Calculated properties

Compound  Space group  Theory  Average volume per atom [Å3/atom]
Si31P2Se31S32  P1  vdW-DF3-opt2  24.4
As3Lu4Sb  Pm-3m, cubic  r2SCAN+rVV10  24.1